{"compound": "In3GaPSb3", "space_group": "R3m", "system": "neutral Ga interstitial, 32-atom cell", "method": "DFT (PBEsol)", "density of states within about 0.4 eV of the Fermi energy [states/eV per atom]": 0.151}
{"compound": "ScZr3Co8", "space_group": "R3m, rhombohedral", "method": "r2SCAN meta-GGA", "density of states within about 0.4 eV of the Fermi energy [states/eV per atom]": 1.203}
{"compound": "SrPS3", "space_group": "P21/c", "system": "Sb substituting for S (site 1 of 3), 1 in 24", "method": "DFT (PBEsol)", "net spin magnetization integrated over the cell [μ_B]": 1, "largest single-site spin moment (m_max) [μ_B]": 0.252}
{"compound": "NbCoCuIn", "space_group": "F-43m", "system": "Ru substituting for Co, 1 in 8", "method": "r2SCAN meta-GGA", "energy of substitution [eV]": -0.23}
{"compound": "HfFeGe", "space_group": "I4/mmm, tetragonal", "system": "(001) facet, film 13.1 angstroms in thickness", "method": "DFT (PBEsol)", "surface energy per unit area [J/m²]": 1.55}
{"compound": "KCrSeTe", "space_group": "R3m", "system": "neutral Te vacancy, 28-atom cell", "method": "HSE06 hybrid DFT", "theoretical energy gap between occupied and unoccupied states [eV]": 0.000, "net spin magnetization integrated over the cell [μ_B]": 23, "largest single-site spin moment (m_max) [μ_B]": 3.650}
{"compound": "BaRh2In", "space_group": "R-3m, rhombohedral", "method": "optB88-vdW", "density of states within about 0.2 eV of the Fermi energy [states/eV per atom]": 0.793, "average electron speed at the Fermi level [10⁵ m/s]": 3.447}
{"compound": "Hf3Mn2Ir", "space_group": "P4/mmm", "method": "r2SCAN+rVV10", "density of states within about 0.4 eV of the Fermi energy [states/eV per atom]": 0.632, "electron spin polarization in an energy window around E_F [%]": -57.49, "largest single-site spin moment (m_max) [μ_B]": 0.607}
{"compound": "FeIrCo4", "space_group": "Pmmm", "method": "r2SCAN meta-GGA", "remark": "not the ground state", "density of states within about 0.4 eV of the Fermi energy [states/eV per atom]": 0.851, "electron spin polarization in an energy window around E_F [%]": -53.61, "largest single-site spin moment (m_max) [μ_B]": 2.966}
{"compound": "ZnCd3As4O14", "space_group": "P1", "method": "r2SCAN meta-GGA", "average distance from Cd to its 5 nearest neighbors [Å]": 2.286}
{"compound": "Mn5NiS8", "space_group": "I-4m2", "system": "Cu substituting for Mn (4-fold site), 1 in 10", "method": "vdW-DF-cx", "remark": "doubtful: it includes the strain energy of another functional's geometry", "energy of substitution [eV]": 0.11}
{"compound": "ScInMnMoO6", "space_group": "R3, rhombohedral", "method": "r2SCAN meta-GGA", "density of states within about 0.4 eV of the Fermi energy [states/eV per atom]": 0.287, "electron spin polarization in an energy window around E_F [%]": 100, "largest single-site spin moment (m_max) [μ_B]": 4.383, "formation energy referenced to the R3 phases of Sc2MnMoO6 and In2MnMoO6 [meV per atom]": 7.312}